Simulation summary

At the r2SCAN level, a chlorine interstitial defect (Clᵢ) in cubic diamond (C) shows a shortest Cl–C bond length, q = +1 of 1.50 Å, a shortest Cl–C bond length, q = 0 of 1.47 Å and a shortest Cl–C bond length, q = -1 of 1.44 Å.